Computed values

## m-HfO$_2$, C–H defect pair (C$_{O}$–H$_{i}$), on the O site with 4 Hf neighbours at a mean 2.20 Å, net spin 1 μB at charge -2 and 0 μB at charge -3
HISS results
remark: one charge is never the lowest (negative U); the pair isn't bound at some charges; the host also self-traps holes; such values missed their lab check
vertical PL energy, valence band hole captured by the defect at q = -3: 2.83 eV
vertical excitation energy from the VBM to the defect level, initial charge state -2: 4.91 eV

## beta-N$_4$Si$_3$, As dopant on a Si site (As$_{Si}$), net spin 1 μB at charge 0 and 0 μB at charge -1, in a metastable form at charge 0
HISS results
remark: it has rearranged away from the named sites; one charge is never the lowest (negative U); such values missed their lab check
vertical transition energy for radiative electron capture, initial charge state 0: 3.31 eV
vertical optical transition energy for electron ionization at q = -1: 5.35 eV
vertical PL energy, valence band hole captured by the defect at q = -1: 1.28 eV
vertical excitation energy from the VBM to the defect level, initial charge state 0: 3.31 eV

## β-Ga$_2$O$_3$ in C2/m, Li dopant on a Ga site (Li$_{Ga}$), on the Ga site with 4 O neighbours at a mean 1.84 Å, net spin 1 μB at charge -1 and 0 μB at charge -2, in a metastable form at charge -2
DD-r²SCAN results
remark: such values missed their lab check
vertical transition energy for radiative electron capture, initial charge state -1: 1.44 eV
vertical optical transition energy for electron ionization at q = -2: 4.29 eV

## 4H-CSi, Be dopant on a C site (Be$_{C}$), on the quasi-cubic site of C, net spin 0 μB at charge +2 and 1 μB at charge +1, in a metastable form at charge +1
r2SCAN results
remark: it has rearranged away from the named sites; one charge is never the lowest (negative U); such energies were too low in their lab check
vertical transition energy for radiative electron capture, initial charge state +2: 1.12 eV
vertical optical transition energy for electron ionization at q = +1: 2.10 eV
vertical PL energy, valence band hole captured by the defect at q = +1: 0.51 eV
vertical excitation energy from the VBM to the defect level, initial charge state +2: 1.49 eV

## GaInO$_4$Zn in P2/m, vacancy–vacancy defect pair (Vac$_{In}$–Vac$_{O}$), with its cations ordered, on the In site with 6 O neighbours at a mean 2.19 Å and the O site with 3 In + 1 Zn neighbours at a mean 2.12 Å, net spin 2 μB at charge +1 and 1 μB at charge 0
HSE06 results
remark: one charge is never the lowest (negative U); such energies were too low in their lab check
vertical transition energy for radiative electron capture, initial charge state +1: 1.34 eV
vertical excitation energy from the VBM to the defect level, initial charge state +1: 1.68 eV

## Si-I, substitutional Y atom (Y$_{Si}$), net spin 0 μB at charge +1 and 1 μB at charge 0
DD-r²SCAN results
remark: such values missed their lab check
vertical transition energy for radiative electron capture, initial charge state +1: 0.77 eV
vertical excitation energy from the VBM to the defect level, initial charge state +1: 0.38 eV

## wurtzite GaN in P6$_3$mc, O interstitial (O$_{i}$), net spin 1 μB at charge +1 and 0 μB at charge 0
DD-r²SCAN results
remark: the same atoms are lower as another defect; such values missed their lab check
vertical transition energy for radiative electron capture, initial charge state +1: 1.31 eV
vertical optical transition energy for electron ionization at q = 0: 3.59 eV
vertical PL energy, valence band hole captured by the defect at q = 0: 0.10 eV
vertical excitation energy from the VBM to the defect level, initial charge state +1: 2.38 eV

## α-Al2O3 in R-3c, P on O's site, net spin 1 μB at charge +2 and 0 μB at charge +1, in a metastable form at charge +1
r2SCAN results
remark: one charge is never the lowest (negative U); such energies were too low in their lab check
vertical transition energy for radiative electron capture, initial charge state +2: 3.59 eV
vertical optical transition energy for electron ionization at q = +1: 6.42 eV
vertical PL energy, valence band hole captured by the defect at q = +1: 0.73 eV
vertical excitation energy from the VBM to the defect level, initial charge state +2: 3.56 eV

## alpha-quartz SiO2 in P3221, Ir on Si's site, net spin 2 μB at charge +1 and 3 μB at charge 0, in a metastable form at charge +1
r2SCAN results
remark: such energies were too low in their lab check
vertical transition energy for radiative electron capture, initial charge state +1: 4.28 eV
vertical optical transition energy for electron ionization at q = 0: 6.47 eV
vertical PL energy, valence band hole captured by the defect at q = 0: 0.14 eV
vertical excitation energy from the VBM to the defect level, initial charge state +1: 2.33 eV

## monoclinic ZrO2 in P21/c, Ru on Zr's site, net spin 1 μB at charge -3 and 0 μB at charge -4, in a metastable form at charge -4
HSE06 results
remark: one charge is never the lowest (negative U); it has rearranged away from the named sites; the host also self-traps holes; such energies were too low in their lab check
vertical PL energy, valence band hole captured by the defect at q = -4: 4.09 eV

## wurtzite AlN, N-on-Al antisite (N$_{Al}$), net spin 1 μB at charge +3 and 0 μB at charge +2, in a metastable form at charge +2
HISS results
remark: such values missed their lab check
vertical transition energy for radiative electron capture, initial charge state +3: 4.59 eV
vertical optical transition energy for electron ionization at q = +2: 6.49 eV
vertical PL energy, valence band hole captured by the defect at q = +2: 0.13 eV
vertical excitation energy from the VBM to the defect level, initial charge state +3: 2.03 eV